First-principles data

[r2SCAN+rVV10] amorphous SiO2 surface carrying 4.1 × 10¹⁴ OH/cm², band of the bend of OH bonded to Si (mixed with the bend of OH bonded to Ru and Si; the lower in wavenumber of 2 such; one mode per cell) at the reacting site before the step O-H* + O-Ru(EtCp)* → (O)2Ru* + EtCpH (earlier: Ru(EtCp)(dmpd) binds at O-H and loses dmpd as Hdmpd; dmpd = 2,4-dimethylpentadienyl), 1.5 nm² cell (remark: such values missed their lab check in r2SCAN+rVV10; one small patch, and a learned potential made the glass): harmonic vibrational frequency = 966 1/cm